Formula & Symmetry & Case & Method & Remark & Result \\
\hline
IrO₂ & P4₂/mnm & F at a vacancy trap on the O sublattice, F adjacent to 3 Ir and 1 O & r2SCAN & - & F LVM energy (lowest of 3 modes, fixed host) 23 meV; F vibrational energy ħω (middle of three modes, frozen host lattice) 56 meV; highest of the three localised-mode energies of fluorine (frozen host) 67 meV \\
aqueous Si(OH)₃-F + H2O reaction (Si–F cleavage assisted by H₃PO₄) & - & microsolvated by 3 extra waters, 1 mol/L etchant, associative route & ωB97M-V/C-PCM//B3LYP-D4 & this method missed its lab check; the change with temperature is unreliable & common logarithm of the transition-state theory (TST) rate per bond per second in 1 molar etchant at 80 °C -0.7; common logarithm of the transition-state theory (TST) rate per bond per second in 1 molar etchant at 160 °C -0.2 \\
amorphous indium gallium zinc oxide with an atomic ratio of In:Ga:Zn = 2:1:2 & - & O atom (neighbours Zn at 1.93 Å (which has 5 O), Zn at 1.95 Å (4 O), Zn at 1.97 Å (4 O)), no defects, quench #4, broadening = 1 eV, energy calibrated to expt. ZnO peak & r2SCAN with a full core hole & not checked against measurements; a learned potential made the glass & maximum cross-section σ_max of the 1st of 2 O K-edge absorption peaks 1.24 Mb; maximum cross-section σ_max of O K-edge absorption peak 2 of 2 0.37 Mb \\
ZnGaInO₄ & P2/m & Si–Al defect pair (Si(Ga)–Al(Ga)), Ga and Zn ordered in rows, charge +1, C1 but nearly Cs symmetry, atom: the defect's Al, with 4 O as neighbours & r2SCAN & - & on-site force constant along the stiffest axis (all other atoms fixed) 30.3 eV/Å²; middle eigenvalue of the on-site force-constant matrix with all other atoms held fixed 25.5 eV/Å²; self-force constant along the softest principal axis with the rest of the lattice frozen 17.9 eV/Å² \\
Rh(211) with adsorbed Al(CH₃)₂Cl & - & - & detailed balance with unit sticking on rev-vdW-DF2 & this method missed its lab check on binding energies; some starts fell apart, so it may be short-lived & log10 of the desorption rate constant in s⁻¹ at 200 °C -8.7; log10 of the desorption rate constant in s⁻¹ at 300 °C -4.2; log10 of the desorption rate constant in s⁻¹ at 400 °C -1.1 \\
reaction NiCl* + H* → Ni* + HCl* on Ni-terminated δ-Ni2Si(100) (axes b < a < c) & - & - & rev-vdW-DF2 & the saddle is mainly another motion than the bond's breaking & d(Ni–Cl) at the transition state for the bond being cleaved 4.49 Å; Cl-H bond length in the transition state (forming bond) 1.39 Å; imaginary frequency of the transition state (magnitude, rigid slab) 141 cm⁻¹; transition-state net Bader charge of the adsorbate -0.18 e; ΔE_ZPE‡ for the forward reaction -0.03 eV \\
Ni-site Ti at the [1-10] symmetric tilt Σ3 (111) grain boundary in CsCl-type NiAl & - & solute coverage of one atom per 0.57 nm² & RPBE & not checked against measurements & E_seg at the most stable segregation site, relative to a substitutional site in bulk NiAl (negative if bound) -0.66 eV \\
Ge & Fd-3m & Fe interstitial at the (111) coherent twin boundary, q = 0, with respect to the lowest-energy site in the bulk & PBEsol on rescaled r2SCAN geometries (VASP) & not checked against measurements & relative energy of the site adjacent to 6 germanium atoms at a distance of 0.0 Å from the middle of the fault -0.173 eV \\
decomposition of surface-bound NH₂N to surface-bound NH₂ and nitrogen adatom on Ir(211) & - & - & harmonic transition-state theory on rev-vdW-DF2 & this method missed its lab check on barriers & log10 of the rate constant of the forward reaction in s⁻¹ at 200 °C 6.4; log10 of the rate constant of the forward reaction in s⁻¹ at 300 °C 7.5; log10 of the rate constant of the forward reaction in s⁻¹ at 400 °C 8.2; log10 of the reverse rate coefficient in s⁻¹ per surface site at 300 °C, for unit coverages of the reacting species -6.0 \\
substrate-free ZrO₂ film 3 cation layers thick, cut parallel to the (100) plane of the tetragonal P42/nmc crystal & - & indices defined for lattice constants 3.6, 3.6, 5.2 Å, nothing adsorbed & r2SCAN+rVV10 & not checked against measurements; the film left that phase as it relaxed, and what it became depends on the search & average bond distance in metal layer 1 counting from the face with the higher vacuum energy 2.052 Å; average bond distance in metal layer 2 counting from the face with the higher vacuum energy 2.085 Å; average bond distance in metal layer 3 counting from the face with the higher vacuum energy 2.044 Å \\
thermal ALD of MoSi2 on Si-terminated tetragonal MoSi2(112) from Mo(N(CH3)2)4, then SiH4 & - & doses: 10 Pa for 2 s then 100 Pa for 10 s, with 5 s purges & a mean-field microkinetic model on r2SCAN+rVV10//rev-vdW-DF2 (worse than guessing on published processes) & this model missed its lab check; growth from the precursor alone may be false; the model has no sink for the precursor's carbon, so any that stays limits growth & T_low of the atomic layer deposition window, scanned from 50 to 400 °C 200 °C \\
Ti + La system (two neutral atoms in free space) & - & for the lowest-energy unrestricted determinant found & scalar-relativistic r2SCAN & - & net unpaired electron count at an internuclear distance of 1.4 Å 3; net unpaired electron count at an internuclear distance of 1.5 Å 3; net unpaired electron count at an internuclear distance of 1.6 Å 1; net unpaired electron count at an internuclear distance of 1.8 Å 1; net unpaired electron count at an internuclear distance of 2 Å 1 \\
single W atom on freestanding monolayer h-BN with one B vacancy & - & - & RPBE on r2SCAN+rVV10 geometries & not checked against measurements; assumes that the spin changes freely; leaving the opening costs more & energy barrier for passing through the monolayer from the landing site 1.54 eV \\
gas-phase dissociative electron attachment e⁻ + HfCl4(NHMe2) → HfCl4⁻ + HNMe2 & - & - & r2SCAN-D4//ωB97X-D3(BJ) & not checked against measurements & thermochemical threshold at 0 K -0.05 eV \\
pristine Ru(0001) & - & reaction C4H9S* + NH3 → BuSH + NH2* at a full inhibitor layer of butanethiol (bound by BuSH → C4H9S* + ½ H2; 5.7 per nm²), surface cell area 1.57 nm², p = 10 Pa & transition-state theory on optB88-vdW//r2SCAN+rVV10 & r2SCAN+rVV10 missed its lab check on layers' densities and losses; a higher saddle may lie on the way; includes a rearrangement of the surface & Arrhenius activation energy at 250 °C, relative to the adsorbed state 1.14 eV; log10 k_fwd (k_fwd in s⁻¹, adsorbed reactant) at 250 °C 1.9 \\
alpha-Ti & P63/mmc & - & RPBE + Boltzmann transport & the lattice has imaginary phonons at 295 K in one or more functionals; the mean free path is too short for Boltzmann transport to be reliable & electrical resistivity due to phonon scattering at 373 K, current along a 58.4 uOhm cm; phonon-limited electrical resistivity along c at 373 K 58.6 uOhm cm; average electrical resistivity over crystal directions at 373 K, phonon scattering only 58.5 uOhm cm \\
amorphous InGaO_x (In/Ga = 1/1) & - & 36 In atoms, pristine, quenched model 2 & r2SCAN & not checked against measurements; a learned potential made the glass & mean initial-state In 1s BE shift of the 13 atoms with 5 O nearest neighbors (vs. the overall In mean) 0.11 eV; mean initial-state In 1s BE shift of the 23 atoms with 6 O nearest neighbors (vs. the overall In mean) -0.06 eV \\
amorphous GaZnO_x (Ga/Zn = 2/1) & - & O atom (bonded to 3 Ga; 3.14 Å from the defect) at interstitial H (charge -1; as H on metal; nearest metals Ga at 1.6 Å, Zn at 1.8 Å, Ga at 2.9 Å, Ga at 3.2 Å and Zn at 3.2 Å) & LAK on r2SCAN geometries & such values missed their lab check; a learned potential made the glass; usually not the lowest form at this charge; includes a lasting rearrangement of the glass & ¹⁷O quadrupole coupling C_Q (eQV_zz/h) 4.84 MHz \\
reaction SiI₂* → SiI* + I* on Ru/Si-terminated CsCl-type RuSi(110) & - & - & r2SCAN+rVV10//rev-vdW-DF2 & the same calculation in rev-vdW-DF2 missed its lab check; the top lies below the separated reactants or products & activation energy from the adsorbed reactant -0.09 eV; transition-state energy relative to the gas-phase reactant -3.01 eV \\
NH₂/NH-terminated amorphous Si₃N₄ (4.3 NH₂/nm², 4.3 NH/nm²) & - & reaction N-H* + Ru(tmm)(CO)3 → N-Ru(CO)3(tmm·H)* (Ru(tmm)(CO)3 = tricarbonyl(trimethylenemethane)ruthenium) at a full inhibitor layer of trichloro(propyl)silane (bound by Si(nPr)Cl3 + H* → SiC3H7Cl2* + HCl; 2.6 per nm²), surface cell area 1.16 nm², p = 10 Pa & transition-state theory on ωB97M-V//r2SCAN+rVV10 & not checked against measurements; a higher saddle may lie on the way; from a constrained structure, not a true saddle; its edge-sharing tetrahedra may be unusually reactive; one patch of a glass that a learned potential made; the product can fall back, so it assumes a further step that takes 1 s; the slab has a lower form; with estimated vibrations & log10 of the site-normalised net rate (s⁻¹) at 150 °C, parallel reactions not considered -38.2; log10 of the site-normalised net rate (s⁻¹) at 250 °C, parallel reactions not considered -33.5; log10 of the site-normalised net rate (s⁻¹) at 350 °C, parallel reactions not considered -30.3 \\
initially bare wurtzite ZnO(10-10) after substituting 2 Cl for each of 6.0 O per nm² & - & 1.34 nm² supercell & r2SCAN+rVV10 & - & ⟨q_Bader⟩, added Cl, CN_Zn = 2 -0.60 e; mean bonded Cl-Zn interatomic distance, added Cl attached to 2 Zn 2.293 Å \\
N loss from TiNF₃* to give TiF₃* and N* on N/Ti-terminated TiN(100) & - & - & rev-vdW-DF2 & this method puts whole depositions too far uphill & ΔEr (each adsorbed species calculated separately) 2.60 eV \\
amorphous InZnO_x (In/Zn = 1/1) & - & Zn atom (neighbours O at 1.98, 2.00, 2.01, 2.08 and 2.47 Å; H at 1.70 Å; nearest metal Zn at 2.89 Å; 1.7 Å from the defect) at interstitial H (charge 0; as H on metal; nearest metals Zn at 1.7 Å, In at 2.1 Å, In at 2.4 Å, In at 3.0 Å and In at 3.3 Å) & LAK on r2SCAN geometries & a learned potential made the glass; the structure isn't a minimum in HSE06; this form is never the stable one in HSE06 & s-projected atomic spin population (PAW sphere) -0.015 electrons; l = 1 projected spin population in the atom's PAW augmentation sphere -0.011 electrons; d-orbital spin population in the atom's PAW sphere 0.111 electrons \\
the gas-phase reaction SnH3(CF3) → SnH2 + CHF3 & - & - & transition-state theory on r2SCAN-D4//PBE0-D3(BJ) & not checked against measurements & log10 k∞ (s⁻¹) at 200 °C -8.8; log10 k∞ (s⁻¹) at 300 °C -4.8; log10 k∞ (s⁻¹) at 400 °C -2.1 \\